Simulation summary

Ti₂PbBaS₆ in P4/mmm, #123
functional: PET-OMat-S (machine-learned potential)
lowest optical phonon frequency at Γ (imaginary shown as negative): -160.1 cm⁻¹